Crystal & Space group & Case & Method & Result \\
\hline
BaAuZn2Ge & I4mm & In substituting for Au, 1 in 5 & BEEF-vdW & density of states N(E) averaged over approximately E$_F$ ± 0.4 eV 0.382 states/eV per atom \\
Zr$_2$SSe$_3$ & Pmn2$_1$ & two-dimensional (2D) nanosheet, 4-layer stack & PET-MAD-S 1.6+D3(BJ) (machine-learned potential) & cleaving energy 0.34 J/m^2 \\
Hf2FeCo4Ni2 & C2 & - & DFT (PBEsol) & formation enthalpy -0.33 eV/atom \\
Ca$_2$Hf$_3$O$_8$ (100) surface & C2/m & slab thickness = 10.5 Å & DFT (PBEsol) & VBM depth below vacuum 4.40 eV \\